r2SCAN gives the As_i defect in Hf3C2O in C2/m, no. 12 (remark: with one O atom pushed out of its site) a volume occupied by a single inserted As atom of 25.8 Å³.